Calculated properties

r2SCAN+rVV10 gives the band of the antisymmetric C-H stretch of CH3 bonded to N (the lower in wavenumber of 2 such; 3 modes per cell) at the reacting site after the step Zn-O-H* + Hf(NMe2)4 → Zn-O-Hf(NMe2)3* + HNMe2 (earlier: ZnMe2 binds at O-H and loses Me as CH4, then H2O replaces the grafted group's Me with OH, releasing CH4) on hydroxylated α-cristobalite SiO2(101) (single silanols, 4.9 OH/nm²) (1.6 nm² surface cell) (remark: not checked against measurements; the product may have lower forms) an integrated IR absorption intensity per cell, polarised along the surface normal of 17 km/mol.